Simulation summary

r2SCAN run on AlCuHg₂S₄ (I-4) (remark: the crystal is unstable) finished: S release energy relative to solid S = 0.42 eV per S atom